First-principles data

| Formula | Symmetry | observed | Method | Result |
|---|---|---|---|---|
| Ba2InBiO | P21/m | - | r2SCAN shifted to the HSE06 gap + SOC | refractive index along the c axis at 589 nm 3.15; n(589 nm) for E ⊥ bc 3.18; real part of the refractive index for E ∥ b at 589 nm 3.96 |
| PbCuF$_{6}$ (lead copper fluoride) | P-1 | - | r2SCAN shifted to the HSE06 gap | index of refraction at 11° to the a-axis for a wavelength of 589 nm 1.68; n(589 nm) at 15° from c 1.70; refractive index n at 48° from [010] (λ = 589 nm) 2.06 |
| CsCuHfSe2S | Cmcm | - | r2SCAN+rVV10 shifted to the HSE06 gap | refractive index n$_{a}$ at 589 nm 3.06; real part of the refractive index for E ∥ b at 589 nm 2.65; refractive index along the c axis at 589 nm 3.20 |
| magnesium gallate (MgGa$_{2}$O$_{4}$) | Cm | MgGa2O4 (spinel, Fd-3m): refractive index 1.869 (single crystal, at 800 nm, ellipsometry) | r2SCAN shifted to the HSE06 gap | index of refraction at 25° to the a-axis for a wavelength of 589 nm 1.83; real part of the refractive index for E ∥ b at 589 nm 1.85; n(589 nm) at 35° from c 1.85 |
| TlPuSe2 | R-3m | - | r2SCAN+rVV10 shifted to the HSE06 gap | index of refraction at 589 nm for light polarized perpendicular to the c-axis 2.89; refractive index along the c axis at 589 nm 2.65 |
| MnC₁₂N₄H₈Se₂Cl₂ | P1̄, no. 2 | - | r2SCAN+rVV10 shifted to the HSE06 gap | index of refraction at 25° to the a-axis for a wavelength of 589 nm 1.69; n(589 nm) at 19° from c 2.09; refractive index n at 18° from [010] (λ = 589 nm) 2.44 |
| SrDy2S4 | Pnma | - | r2SCAN shifted to the HSE06 gap | refractive index n$_{a}$ at 589 nm 2.42; real part of the refractive index for E ∥ b at 589 nm 2.48; refractive index along the c axis at 589 nm 2.47 |
| Ag1 F6 P1 Se3 | C2/m | - | r2SCAN+rVV10 shifted to the HSE06 gap | refractive index at 589 nm nearly normal to the ab plane 1.99; real part of the refractive index for E ∥ b at 589 nm 2.09; index of refraction at 6° to the a-axis for a wavelength of 589 nm 2.21 |
| RbAmO$_{2}$ (rubidium americium oxide) | R-3m | - | r2SCAN shifted to the HSE06 gap | index of refraction at 589 nm for light polarized perpendicular to the c-axis 2.51; refractive index along the c axis at 589 nm 1.96 |
| Na$_{3}$Np$_{2}$VN$_{6}$ (sodium neptunium vanadium nitride) | C2/m | - | r2SCAN shifted to the HSE06 gap | refractive index n$_{a}$ at 589 nm 1.37; real part of the refractive index for E ∥ b at 589 nm 1.37; n(589 nm, E ⊥ ab) 2.36 |
| Cl1 F1 Li2 | P4/nmm | - | r2SCAN shifted to the HSE06 gap | index of refraction at 589 nm for light polarized perpendicular to the c-axis 1.62; refractive index along the c axis at 589 nm 1.61 |
| cotunnite-type calcium hydride | - | - | r2SCAN shifted to the HSE06 gap | refractive index n$_{a}$ at 589 nm 2.01; real part of the refractive index for E ∥ b at 589 nm 1.99; refractive index along the c axis at 589 nm 2.04 |